Computed values

When an O atom (bonded to 1 Ga and 2 Zn at 1.79 to 1.95 Å) in amorphous InGaZnO4 quenched at 3 K/ps (defect-free, quenched sample 5) is calculated with LAK on r2SCAN geometries (remark: such values missed their lab check; a learned potential made the glass), the C_Q(¹⁷O) is 4.42 MHz.